Calculated properties

With PBE, we obtain for the (10-10) surface of Nb2CN (R-3m) (4.5 Å film) a density of states N(E) averaged over approximately E_F ± 0.2 eV of 0.639 states/eV per atom.
With optB86b-vdW, we obtain for the (100) surface plane of strontium palladium arsenide SrPd2As2 (P4/nmm) (4.5 Å thick layer) a density of states N(E) averaged over approximately E_F ± 0.2 eV of 0.743 states/eV per atom.
Calculations on body-centered cubic Mo with PBEsol yield a density of states N(E) averaged over approximately E_F ± 0.2 eV of 0.623 states/eV per atom and an average v_F of 7.911 10⁵ m/s.
Calculations on the (110) surface of AuIn (P4/mmm) (13.4 Å film) with PBE+rVV10L yield a density of states N(E) averaged over approximately E_F ± 0.2 eV of 0.357 states/eV per atom.
Calculations on the (111) surface plane of Au (Fm-3m) (16.8 Å thick layer) with PBE yield a density of states N(E) averaged over approximately E_F ± 0.2 eV of 0.307 states/eV per atom.
With PBE+D3(BJ), we obtain for MoReS4 (Pm) a density of states N(E) averaged over approximately E_F ± 0.2 eV of 0.463 states/eV per atom, a Hill shear modulus of 38.86 GPa, an isotropic Young's modulus in the Voigt–Reuss–Hill (VRH) scheme of 94.74 GPa and a VRH Poisson's ratio of 0.219.
Calculations on the (100) surface plane of intermetallic NbW (Cmmm) (4.8 Å thick layer) with PBE yield a density of states N(E) averaged over approximately E_F ± 0.2 eV of 1.368 states/eV per atom.
Calculations on ScNi2Si2 (I4/mmm) with r2SCAN yield a density of states N(E) averaged over approximately E_F ± 0.2 eV of 0.657 states/eV per atom.
With LDA, we obtain for Heusler Co2MnSi (remark: doubtful: the average over energy may be far from the value at the Fermi level itself, and can even change the other way) a density of states N(E) averaged over approximately E_F ± 0.2 eV of 0.421 states/eV per atom and a spin polarisation in the vicinity of the Fermi level of 41.02 %.
Calculations on ordered Ta0.5Nb0.5N (Imm2) with PBE yield a density of states N(E) averaged over approximately E_F ± 0.2 eV of 0.075 states/eV per atom.
With PBEsol, we obtain for L10 NiFe a density of states N(E) averaged over approximately E_F ± 0.2 eV of 0.645 states/eV per atom, an average v_F of 4.574 10⁵ m/s, a spin polarisation in the vicinity of the Fermi level of -28.22 % and a highest spin magnetic moment among all atomic sites of 2.541 μB. Measurements on Fe0.5Ni0.5 (alloy, Fm-3m) find an ordered moment of 2.6 μB (for Fe, neutron diffraction and magnetometry).
With revPBE, we obtain for the tantalum tungsten silicide TaWSi4 (Cmmm) a density of states N(E) averaged over approximately E_F ± 0.2 eV of 0.234 states/eV per atom.
With PBE, we obtain for the gold gallium telluride AuGaTe2 (R3m) a density of states N(E) averaged over approximately E_F ± 0.2 eV of 0.268 states/eV per atom and an average v_F of 4.385 10⁵ m/s.
With LDA, we obtain for the (010) surface of TiTaWMo (Cmm2) (6.8 Å film) a density of states N(E) averaged over approximately E_F ± 0.2 eV of 1.219 states/eV per atom.
With LDA, we obtain for a sheet of HfTaSe4 (P2/m) (2 layers) (remark: doubtful: the k-mesh, or the interpolation on it, may be too coarse) a density of states N(E) averaged over approximately E_F ± 0.2 eV of 0.387 states/eV per atom.
Calculations on a (001) film of CoAl (about 12 Å thick (on the ordered crystal's own axes), with Ti for the outermost Al) with PBEsol yield a density of states N(E) averaged over approximately E_F ± 0.2 eV of 0.980 states/eV per atom.
Calculations on intermetallic Ag2In (R3m) with revPBE+D3(BJ) yield a density of states N(E) averaged over approximately E_F ± 0.2 eV of 0.298 states/eV per atom and an average v_F of 10.63 10⁵ m/s.
With PBEsol, we obtain for α-Ti (P63/mmc) a density of states N(E) averaged over approximately E_F ± 0.2 eV of 1.086 states/eV per atom and an average v_F of 2.736 10⁵ m/s.
Calculations on the (111) surface plane of W (Im-3m) (6.4 Å thick layer) with PBEsol yield a density of states N(E) averaged over approximately E_F ± 0.2 eV of 0.934 states/eV per atom.
With PBE, we obtain for a (110)-oriented slab of intermetallic HfRu (~9 Å thick) a density of states N(E) averaged over approximately E_F ± 0.2 eV of 0.607 states/eV per atom.
With r2SCAN, we obtain for the (001) surface of beta-FeB (Pnma) (5.9 Å film) a density of states N(E) averaged over approximately E_F ± 0.2 eV of 0.397 states/eV per atom, a spin polarisation in the vicinity of the Fermi level of -17.20 % and a highest spin magnetic moment among all atomic sites of 2.546 μB.
With PBEsol, we obtain for the (10-10) surface plane of intermetallic Co2Cu (P-3m1) (4.3 Å thick layer) a density of states N(E) averaged over approximately E_F ± 0.2 eV of 1.030 states/eV per atom, a spin polarisation in the vicinity of the Fermi level of -66.20 % and a highest spin magnetic moment among all atomic sites of 1.789 μB.
With LDA, we obtain for the (010) surface of TiSi (Cmmm) (12.3 Å film) a density of states N(E) averaged over approximately E_F ± 0.2 eV of 0.711 states/eV per atom.
Calculations on the iron nickel silicide FeNiSi4 (R-3m) with LDA yield a density of states N(E) averaged over approximately E_F ± 0.2 eV of 0.399 states/eV per atom, a Hill shear modulus of 73.69 GPa, an isotropic Young's modulus in the Voigt–Reuss–Hill (VRH) scheme of 196.0 GPa, a C11 of 300.7 GPa, a C12 of 140.8 GPa and a C13 of 131.1 GPa.
With SCC-DFTB (tight binding), we obtain for β-tin Si (I41/amd) a density of states N(E) averaged over approximately E_F ± 0.2 eV of 0.406 states/eV per atom and an average v_F of 10.80 10⁵ m/s.
With LDA, we obtain for a freestanding sheet of CdI2-type FeBr2 (2-layer-thick film) a density of states N(E) averaged over approximately E_F ± 0.2 eV of 1.264 states/eV per atom, a spin polarisation in the vicinity of the Fermi level of -100 % and a highest spin magnetic moment among all atomic sites of 3.328 μB.
Calculations on the (100) surface plane of intermetallic Li2Sn5 (P4/mbm) (15.2 Å thick layer) with vdW-DF-cx yield a density of states N(E) averaged over approximately E_F ± 0.2 eV of 0.355 states/eV per atom.
Calculations on the (010) surface plane of marcasite-type CuSe2 (9.2 Å thick layer) with PBE yield a density of states N(E) averaged over approximately E_F ± 0.2 eV of 0.481 states/eV per atom.
With PBEsol, we obtain for the (0001) surface plane of intermetallic Mo3Sn (P63/mmc) (7.0 Å thick layer) a density of states N(E) averaged over approximately E_F ± 0.2 eV of 0.634 states/eV per atom.
Calculations on the lanthanum antimonide La2Sb (I4/mmm) with PBE yield a density of states N(E) averaged over approximately E_F ± 0.2 eV of 1.324 states/eV per atom.
Calculations on the (110) surface plane of rock-salt LaTe (Fm-3m) (13.6 Å thick layer) with PBEsol (remark: doubtful) yield a density of states N(E) averaged over approximately E_F ± 0.2 eV of 0.675 states/eV per atom.
Calculations on a freestanding sheet of tungsten vanadium sulfide WVS4 (C2/m) (2-layer-thick film) with PBE+D3(BJ) yield a density of states N(E) averaged over approximately E_F ± 0.2 eV of 0.519 states/eV per atom.